Computed values

(101) surface of α-cristobalite SiO$_{2}$ with 4.9 Q³ silanols/nm², band of the bend of OH bonded to Si (mixed with the Si-O stretch of OH bonded to Si; motion of the slab's own bonds; the 3rd highest in wavenumber of 4 such; one mode per cell) at the reacting site after the step O-Ru(C5H5)* + HCOOH → O-Ru(O2CH)* + CpH (earlier: RuCp2 binds at O-H and loses Cp as CpH), slab model with a cell area of 1.6 nm² / r²SCAN+rVV10 (remark: the product may have lower forms) / relative weight of the specified vibration in the band 43 %